crystal & space group & system & method & remark & energy of substitution [eV] \\
\hline
Ge3Si3N8 & P-6 & Sb substituting for Ge, 1 in 6 & r2SCAN+rVV10 & doubtful: it includes the strain energy of another functional's geometry & 4.16 \\